At the r2SCAN molecular dynamics level, a recoiling F atom in AlF3 (α-AlF3 structure, bonded to 2 Al, 176-atom cell at 0 K, kicked along [-0.74 -0.26 1 0.58], 97° from pointing at a bonded neighbour, on a line that passes 0.1 Å from the F atom 2.9 Å ahead) (remark: not checked against measurements; from the kinematics of one head-on collision with a free atom) shows a threshold H ion energy for any lasting displacement damage of 124 eV, a threshold He ion energy for any lasting displacement damage of 41.2 eV, a threshold B ion energy for any lasting displacement damage of 25.6 eV, a threshold F ion energy for any lasting displacement damage of 23.7 eV, a threshold Ar ion energy for any lasting displacement damage of 27.1 eV and a threshold As ion energy for any lasting displacement damage of 36.7 eV.

According to HSE, interstitial C in β-Ga2O3 [C2/m] (with the pure elements as reservoirs) (remark: a lower state may be missing; not checked against measurements) has a ΔEf(q = -1) with the Fermi energy at the VBM of 9.09 eV.

At the BEEF-vdW on rescaled rev-vdW-DF2 geometries level, S in place of one Si atom 5.1 Å below the Si/Ti-terminated Ti5Si3(0001) surface (remark: the same calculation in rev-vdW-DF2 missed its lab check on pure metals; not fully relaxed) shows a ΔE for host + H2S(g) → host with S replacing one Si + H2(g) + Si(s) of -0.50 eV.

At the r²SCAN level, cadmium sulfide [P63mc] (wurtzite structure, in tension along [10-10], other stresses relaxed) shows a d_min(Cd–S) at peak stress (neighbor pairs of the unstrained lattice) of 2.56 Å and a d_max(Cd–S) at peak stress over pairs that are neighbors at zero strain of 2.76 Å.

According to r2SCAN+rVV10, the reaction Si-Si + H2 → Si-H + H-Si of one molecule with one Si-Si bond in amorphous silicon nitride with excess silicon and 13 at.% incorporated H (SiN:H, simulated as Si52N56H16) (at one 2.37 Å bond picked as typical, with the attacked Si bonded to 1 H, 2 N and 1 Si, and the leaving Si to 2 N and 2 Si at angles of 105°, 115° and 124° to the bond, in the product) (remark: the glass is a bond-switching model) has a net Bader charge of the silicon atom under attack of 2.89 e, a leaving Si Bader charge of 2.26 e, a net Bader charge on the reacting molecule's attacking H of -0.68 e and a net atomic charge of the transferred H from Bader analysis of -0.67 e.

According to HSE06-D3(BJ)//r2SCAN+rVV10, the reaction As(CH3)3(g) → As(CH3)2* + CH3* (dissociative adsorption; As(CH3)2 goes to the Sb atom and CH3 to the Ga atom) at two bonded surface atoms (bare Ga and bare Sb) on clean GaSb(110) (1.58 nm² cell) (remark: r2SCAN+rVV10 missed its lab check on barriers; a lower path may exist; one fragment hasn't reached its own site; other bonds change too) has an energy barrier of the reverse step of -0.01 eV.

According to HSE06 ΔSCF on r2SCAN+rVV10 geometries, an N atom (in C8H25N4Sn; bonded to H, 2 C and Sn; donating an H bond to O) of reacted Sn(NMe2)4 (turned into C8H25N4Sn (with H from the slab, on Hf and N)) on monoclinic HfO2(001) after amination, with bridge-bonded NH2 at 3.8 nm⁻² and bridge-bonded OH at 3.8 nm⁻² (coverage 0.95 per nm²) (remark: not checked against measurements; the surface is metastable, as it has a lower form; other products may be lower) has a ΔBE(N 1s) relative to N bound to 2 C and Sn in TDMASn vapor of 1.01 eV.

According to ωB97X-D3(BJ), the product complex of the gas-phase ligand exchange Ir(acac)(CO)2 + TiCl4 → IrCl(CO)2 + Ti(acac)Cl3 (singlet; acac: acetylacetonate) has an Ir-O internuclear distance for the bond broken in going from reactants to products of 3.20 Å, a MBO of the Ir–O bond that breaks in the reaction of 0.00, a Ti-Cl internuclear distance for the bond broken in going from reactants to products of 2.55 Å, a MBO of the Ti–Cl bond that breaks in the reaction of 0.56, an Ir–Cl distance (bond formed in the reaction) of 2.37 Å and a MBO of the Ir–Cl bond that forms in the reaction of 0.51.

According to DD-PBE0 on HSE06 geometries, the point defect Ni_{Zr} in monoclinic zirconia (charge +2, spin 1, about C1 symmetry, nucleus: O with 3 Zr at 2.03 to 2.21 Å, 2.79 Å from the atom with the most spin) (remark: a lower, rearranged state exists; the sign means little, as η is near 1) has a ¹⁷O NQCC of -1.18 MHz.

According to ωB97M-V//ωB97X-D3(BJ), gaseous P(NEt2)(OH) (name: (diethylamido)(hydroxo)phosphorus) (remark: not checked against measurements) has an adiabatic electron affinity EA_ad of 0.57 eV.

According to r2SCAN+rVV10, the band of the antisymmetric C-H stretch of CH3 bonded to N (the higher in wavenumber of 2 such; 2 modes per cell) at the reacting site after the step N-Hf(NH2)(NMe2)2* + NH3 → N-Hf(NH2)2(NMe2)* + HNMe2 (earlier: Hf(NMe2)4 binds at N-H and loses NMe2 as HNMe2, then NH3 replaces the grafted group's NMe2 with NH2, releasing HNMe2) on β-Si3N4(0001) with 6.0 NH2 and 6.0 NH per nm² (1.5 nm² cell) (remark: the product may have lower forms) has a d_avg of the bonds involved in the stretching mode of 1.094 Å and an axial component of the bond's Cartesian interatomic force constant of 29.2 eV/Å².

According to r2SCAN+rVV10//rev-vdW-DF2, atomic H adsorbed on Co/Si-terminated CoSi(100) precovered with 15.4 H per nm² (1.56 nm² cell) (remark: the same calculation in rev-vdW-DF2 missed its lab check on clean surfaces; the slab's lower magnetic state isn't used) has a ΔEf (vs. H2(g)) of -0.18 eV.

At the HSE level, a nearest-neighbor Ga_{Al}–Si_{Al} pair in θ-alumina (charge 0, spin 1/2, on the Al site with 4 O at a mean 1.77 Å and the Al site with 4 O at a mean 1.77 Å, about C1 symmetry, nucleus: O with 1 Ga at 1.90 Å and 3 Al at 1.91 to 1.94 Å, 3.37 Å from the atom with the most spin) (remark: this charge is never the stable one) shows an oxygen-17 hyperfine interaction tensor eigenvalue closest to zero of -72.6 MHz, a ¹⁷O A-tensor eigenvalue of intermediate magnitude of -72.8 MHz, a ¹⁷O A-tensor eigenvalue of largest magnitude of -97.6 MHz and a core-polarization contribution to the ¹⁷O isotropic hyperfine coupling constant of 5.47 MHz.

According to ωB97M-V//r2SCAN+rVV10, Hf(NMe2)4 adsorbed on GaN(0001), with three F for every four top Ga atoms (coverage 0.95 per nm², intact) (remark: not checked against measurements; partly dissociated, with a bond stretched by over 18%; the slab has an unscreened polarization field; a bond of the surface opens) has an E_ads (negative for stable adsorption) of -5.36 eV.

According to rev-vdW-DF2, the reaction Ni(EtCp)2(g) → Ni(s) + 2 cyclo[C(CHCH3)CHCHCHCH](g) + H2(g) (remark: this method missed its lab check, putting depositions too far uphill) has a reaction energy from total electronic energies of 1.43 eV, a reaction free energy at 200 °C with each gas at 1 bar of -0.26 eV, a reaction free energy at 300 °C with each gas at 1 bar of -0.55 eV and a reaction free energy at 400 °C with each gas at 1 bar of -0.84 eV.

At the PBEsol (partly with r2SCAN force constants) + T-matrix and Boltzmann transport level, the point defect Cr_{Ge} in germanium (neutral, 2 unpaired electrons, 1e20 defects/cm³) (remark: the same calculation in r2SCAN missed its lab check; leaves out scattering by the defect's spin or reorientation; from a small supercell, whose images affect the defect strongly; the host's gap nearly or wholly closes in this functional; sensitive to a small gap between the defect's levels) shows an average phonon-defect relaxation rate 1/τ at 0.5 THz, mass mismatch only of 0.0011 ns⁻¹, an average phonon-defect relaxation rate 1/τ at 1 THz, mass mismatch only of 0.020 ns⁻¹, an average phonon-defect relaxation rate 1/τ at 1.5 THz, mass mismatch only of 0.17 ns⁻¹, an average phonon-defect relaxation rate 1/τ at 2 THz, mass mismatch only of 1.3 ns⁻¹, an average phonon-defect relaxation rate 1/τ at 3 THz, mass mismatch only of 3.6 ns⁻¹ and an average phonon-defect relaxation rate 1/τ at 4 THz, mass mismatch only of 0.77 ns⁻¹.